DFT results

## tetragonal Br2 Cl4 K2 Pd1 (I4/mmm)
hybrid DFT (HSE06) results
theoretical bandgap energy: 1.57 eV

## tetragonal Fe3 Zn4 (I4/mmm)
DFT (r2SCAN) results
DOS(EF): 0.33 per eV per atom

## Ca3Mo2Si4O14 (C2/c)
hybrid DFT (HSE06) results
theoretical minimum direct energy gap: 3.20 eV

## Sr2Mg12Pd7 (P-6)
DFT (r2SCAN) results
ρλ figure of merit along the worst transport axis: 24.2 ×10⁻¹⁶ Ω m²